Computed values

Co4B6O13 [I-43m], at 300 K
functional: r²SCAN+U
percentage contribution of tunneling to thermal conductivity: 2

cubic GaAs (100) covered by cubic AlAs (100), lattice match 2
functional: r²SCAN+rVV10
work of separation: 2.58 J/m²

Tl3CrTi2S6 [C2/m]
functional: DFT-r2SCAN
D(EF) with spin-orbit interaction: 0.41 per eV per atom

BaZn(BO3)F [P-6], S on F's site
functional: r²SCAN with HSE06 band edges
(-1/+1) thermodynamic transition level above the valence band edge: 2.03 eV
(-1/+1) thermodynamic transition level below the conduction band edge: 3.44 eV

α-titanium monoxide
functional: r²SCAN+U
average Bader volume of Ti: 10.3 Å^3
average Bader volume of O: 12.0 Å^3

La2MgIr2 [P4/mbm], 193Ir Mössbauer spectrum
functional: DFT-r2SCAN
QS(Ir): 2.54 mm/s
Vzz at the Ir nucleus: 15.4 ×10²¹ V/m²
ηQ(Ir): 0.64

La3Au2 [P4/mbm], 197Au Mössbauer spectrum
functional: DFT-r2SCAN
QS(Au): 2.55 mm/s
Vzz at the Au nucleus: 23.7 ×10²¹ V/m²
ηQ(Au): 0.29

Ba6Rh2PtAg [R3]
functional: DFT-r2SCAN
Vzz at the Pt nucleus: -8.00 ×10²¹ V/m²
ηQ(Pt): 0.00

Mg5AgAu2 [Pbam]
functional: DFT-r2SCAN
ηQ(Ag): 0.14
Vzz at the Au nucleus: -4.44 ×10²¹ V/m²
ηQ(Au): 0.69
Au NQCC (absolute value): 58.7 MHz
Au NQR frequency ν_NQR (highest line): 31.6 MHz

palladium diphosphide [C2/c]
functional: GW (G0W0@r²SCAN)
calculated band gap Eg: 0.8 eV
experimental value: band gap = 0.65 eV

GdYO2Te [I4mm]
functional: r²SCAN + spin-orbit coupling
μ_orb of Gd (spins ∥ [110]): 0.016 μB
m_orb(Gd) for M ∥ c: 0.018 μB

Li2AuSn2 [I41/amd], 197Au Mössbauer spectrum
functional: DFT-r2SCAN
QS(Au): 0.06 mm/s
Vzz at the Au nucleus: 0.54 ×10²¹ V/m²
ηQ(Au): 0.00

AcInIO6 [P312]
functional: DFT-r2SCAN
Fermi-level spin polarization: 90 %

ScTe5 [Cmcm]
functional: r²SCAN+rVV10
daylight transmission at 10 nm thickness: 46 %

MgP2 [P43212], mobile electrons
functional: HSE06 + spin-orbit coupling
maximum PF/τ at 300 K: 6.1 ×10¹⁰ W/(m K² s)
maximum PF/τ at 600 K: 14 ×10¹⁰ W/(m K² s)
maximum PF/τ at 900 K: 23 ×10¹⁰ W/(m K² s)

C4H5LiO2 [C2/c], holes
functional: r²SCAN + spin-orbit coupling
maximum PF/τ at 600 K: 11 ×10¹⁰ W/(m K² s)
maximum PF/τ at 900 K: 12 ×10¹⁰ W/(m K² s)